the •Si≡Si3 defect near the SiO2/Si(001) interface in model 3 (0.8 Å into the Si from interface 2, total charge 0, reaction: Si• + H2O → Si-OH + H) was studied in HISS (remark: one path at one site in one model; the bonds that change differ from those named; the released atom ends up bonded, not free; the products have a lower arrangement; not checked against measurements), where its ΔE_FS vs. DB⁰ + H2O(g) equals 0.11 eV.
The band of the skeletal bend at Si bonded to three C and three W (mixed with the W-C stretch of CH3 bonded to Si and W; symmetric W-Si stretch of Si bonded to three C and three W; one mode per cell) at the reacting site after the step SiMe3(NMe2) → SiMe3* + NMe2* on bare tungsten (110) substrate (1.1 nm² per periodic cell) was studied in rev-vdW-DF2 (remark: not checked against measurements; the product may have lower forms), where its IR intensity per cell with the field normal to the surface equals 4.6 km/mol.